HSE06 predicts that N_O in a-InGaZnO4 (remark: a learned potential made the glass; not checked against measurements, and a related check on crystals missed) has a site-to-site standard deviation of the +1/-1 thermodynamic transition level of 0.23 eV and a site-to-site standard deviation of the charge transition level ε(+1/-1) relative to the VBM of 0.24 eV.